Computed values

According to r2SCAN+rVV10, a surface Zn atom (bonded to 3 O, and to N of the adsorbate; 1.1 Å below the adsorbate-free surface's top heavy atom) beside the adsorbed product of the step O-H* + In(NMe2)3 → O-In(NMe2)2* + HNMe2 on hydroxylated wurtzite ZnO(0001) surface with 5.6 OH per nm² in bridge sites (0.92 nm⁻² coverage) (remark: the slab has an unscreened polarization field; the product may have lower forms) has a shortest Zn–O bond of 1.96 Å, a Zn-O bond length (max) of 2.04 Å and an interatomic distance of the Zn-N bond (substrate to adsorbate) of 2.01 Å.